When gallium at the silicon position (Ga_{Si}) in gamma-YDS [P21/c] (1/8 substitution) is calculated with HSE06 hybrid DFT, the ΔE_sub is 6.22 eV.

When phosphorus at the selenium position (P_{Se}) (7-fold site) in Sn2SrRb2Se4 [C2/m] (1/12 substitution) is calculated with r²SCAN+rVV10 (remark: doubtful: it includes the strain energy of another functional's geometry), the ΔE_sub is 2.27 eV.

When arsenic at the germanium position (As_{Ge}) (site 1 of 3) in AlNi3La2Ge4 [C222] (1/12 substitution) is calculated with MACE-MPA-0 (machine-learned potential), the ΔE_sub is -0.24 eV.

When niobium at the indium position (Nb_{In}) (site 1 of 2) in super-Cmcm indium(III) antimonide (1/12 substitution) is calculated with r2SCAN meta-GGA (remark: doubtful: a missing or small moment may come from starting with too little spin, or none), the ΔE_sub is 1.64 eV.

When lead at the arsenic position (Pb_{As}) (5-fold site) in Ag4Ba2SbAs3 [C222] (1/9 substitution) is calculated with HSE06 hybrid DFT (remark: doubtful: it includes the strain energy of another functional's geometry), the ΔE_sub is 1.32 eV.

We ran OFR2 on bismuth at the germanium position (Bi_{Ge}) (next to 3 Ge and 1 Si) in SiGe [Cmc21] (1/18 substitution) (remark: doubtful: it includes the strain energy of another functional's geometry) and found that its ΔE_sub is 1.24 eV.

We ran HSE06 hybrid DFT on Cl substituting for Ge in Ge2As2Te5 [P-3m1] (1 in 8) (remark: doubtful: it includes the strain energy of another functional's geometry) and found that its ΔE_sub is 0.58 eV.

When indium at the tin position (In_{Sn}) (next to 4 Au and 2 Sb) in Sn3AuSb2 [I4/mmm] (1/15 substitution) is calculated with rMS-RPBEl (remark: doubtful: it includes the strain energy of another functional's geometry), the ΔE_sub is 0.03 eV.

When Y substituting for Sr in SrHfO3 [Pnma] (1 in 8) is calculated with AM05 (remark: doubtful: it includes the strain energy of another functional's geometry), the ΔE_sub is 1.38 eV.

When W substituting for Zr in ZrZn3 [Pm-3m] (1 in 8) is calculated with GGA-PBEsol, the ΔE_sub is 1.35 eV.

We ran r²SCAN+rVV10 on iron at the platinum position (Fe_{Pt}) in InZnPtBa [R3m] (1/8 substitution) (remark: doubtful: it includes the strain energy of another functional's geometry) and found that its ΔE_sub is 2.60 eV.

When bismuth at the silicon position (Bi_{Si}) (next to 4 C) in disilicon carbide [I-4m2] (1/20 substitution) is calculated with r²SCAN+SOC, the ΔE_sub is 4.43 eV.

When silver at the copper position (Ag_{Cu}) (site 2 of 3) in Cu9Ca2Sr [C2/m] (1/27 substitution) is calculated with GGA-PBEsol, the ΔE_sub is 0.02 eV.

We ran r²SCAN+D3(BJ) on silver at the strontium position (Ag_{Sr}) (8-fold site) in β-distrontium silicate [P21/c] (1/8 substitution) and found that its ΔE_sub is 7.94 eV.

We ran HSE06 hybrid DFT on cobalt at the copper position (Co_{Cu}) in Cu3Au [P63/mmc] (1/18 substitution) and found that its ΔE_sub is 0.06 eV.

When calcium at the yttrium position (Ca_{Y}) in Cu2Ir7Y2La [C2/m] (1/6 substitution) is calculated with r²SCAN+SOC (remark: doubtful: it includes the strain energy of another functional's geometry), the ΔE_sub is 1.09 eV.

We ran r2SCAN meta-GGA on zirconium at the hafnium position (Zr_{Hf}) (next to 10 Hf and 2 In) in InHf5 [P-62m] (1/30 substitution) and found that its ΔE_sub is -0.06 eV.

When ruthenium at the cobalt position (Ru_{Co}) (next to 1 Cu, 1 In and 6 Sb) in Co2Cu2In3Sb3 [P3m1] (1/6 substitution) is calculated with BLYP (remark: doubtful: it includes the strain energy of another functional's geometry), the ΔE_sub is -0.28 eV.

When titanium at the scandium position (Ti_{Sc}) in GaInScN3 [Cc] (1/6 substitution) is calculated with r2SCAN meta-GGA, the ΔE_sub is 1.37 eV.

When Ag substituting for In in Sr2AuIn6 [P-3m1] (1 in 36) is calculated with HSE06 hybrid DFT (remark: doubtful: the k-mesh, or the interpolation on it, may be too coarse), the ΔE_sub is 0.33 eV.

We ran HSE06 hybrid DFT on magnesium at the cadmium position (Mg_{Cd}) (next to 3 S and 1 Se) in Zn3Cd2SSe4 [R3m] (1/8 substitution) and found that its ΔE_sub is -1.49 eV.

When titanium at the tin position (Ti_{Sn}) in rocksalt tin(II) selenide (1/16 substitution) is calculated with GGA-PBEsol (remark: doubtful), the ΔE_sub is -0.30 eV.

We ran PET-OMat-S (machine-learned potential) on antimony at the selenium position (Sb_{Se}) (site 4 of 5) in Sn4Ge4S3Se5 [Pm] (1/10 substitution) (remark: doubtful: it includes the strain energy of another functional's geometry) and found that its ΔE_sub is 1.45 eV.

When chlorine at the sulfur position (Cl_{S}) (next to 2 In and 1 Sc) in InScS3 [Cc] (1/18 substitution) is calculated with r²SCAN+D3(BJ)-ATM (remark: doubtful: it includes the strain energy of another functional's geometry), the ΔE_sub is 0.49 eV.

We ran N12 on antimony at the tellurium position (Sb_{Te}) (site 2 of 4) in Ga5AuTe8 [C2] (1/16 substitution) and found that its ΔE_sub is 0.95 eV.

When W substituting for Cu in delafossite CuInO2 [R-3m] (1 in 7) is calculated with SOGGA, the ΔE_sub is 2.52 eV.

When hydrogen at the nitrogen position (H_{N}) (site 1 of 2) in Nb3CN2 [P21] (1/8 substitution) is calculated with r²SCAN+SOC, the ΔE_sub is 2.60 eV.

When arsenic at the germanium position (As_{Ge}) in PdBaSiGe2 [I4mm] (1/10 substitution) is calculated with HSE06 hybrid DFT (remark: doubtful: it includes the strain energy of another functional's geometry), the ΔE_sub is -0.32 eV.

When Ge substituting for As (site 3 of 7) in In4GaAl2As7 [Cm] (1 in 21) is calculated with GGA-PBEsol, the ΔE_sub is 1.32 eV.

We ran GGA-PBEsol on yttrium at the bismuth position (Y_{Bi}) in Bi2Si3O9 [P63/m] (1/4 substitution) and found that its ΔE_sub is -5.66 eV.

We ran r²SCAN+rVV10 on ruthenium at the yttrium position (Ru_{Y}) (17-fold site) in YSi3 [I4/mmm] (1/8 substitution) (remark: doubtful) and found that its ΔE_sub is 2.54 eV.

We ran r²SCAN+rVV10 on germanium at the gallium position (Ge_{Ga}) (next to 1 Ga and 3 Se) in Ga3InSe2S2 [P-3m1] (1/18 substitution) and found that its ΔE_sub is 1.99 eV.